First-principles data

Calculations on Mg4Sn5 in I4/mmm with r²SCAN yield a ρλ product along the least favorable axis of 11.7 ×10⁻¹⁶ Ω m².

Calculations on Sc8P3Te4S in #166 with r²SCAN yield a ρλ product along the least favorable axis of 56.5 ×10⁻¹⁶ Ω m².

With r²SCAN, we obtain for Nb4VMn5 in P4/mmm a ρλ product along the least favorable axis of 72.8 ×10⁻¹⁶ Ω m².

Calculations on PtIn3 in #63 with r²SCAN yield a ρλ product along the least favorable axis of 21.9 ×10⁻¹⁶ Ω m².

Calculations on Sc2RhSi3 in #194 with r²SCAN yield a ρλ product along the least favorable axis of 31.4 ×10⁻¹⁶ Ω m².

With r2SCAN+U, we obtain for ZnCr3(SO4)6 in R3 a ρλ product along the least favorable axis of 521 ×10⁻¹⁶ Ω m² and a spin polarization of the current of 100 %.

With r²SCAN, we obtain for Zr2Au6In in C2/m a ρλ product along the least favorable axis of 27.9 ×10⁻¹⁶ Ω m².

With r²SCAN, we obtain for SrAg4Sn2 in #136 a ρλ product along the least favorable axis of 19.6 ×10⁻¹⁶ Ω m².

With r²SCAN, we obtain for SrRhPt in Imma a ρλ product along the least favorable axis of 16.1 ×10⁻¹⁶ Ω m².

With r2SCAN+rVV10, we obtain for Th3PaSe4 in I4/mmm a ρλ product along the least favorable axis of 16.8 ×10⁻¹⁶ Ω m².

With r²SCAN, we obtain for VNi2Al5 in #139 a ρλ product along the least favorable axis of 27.1 ×10⁻¹⁶ Ω m².

With r²SCAN, we obtain for BaPdIn5 in P4/mmm a ρλ product along the least favorable axis of 20.5 ×10⁻¹⁶ Ω m².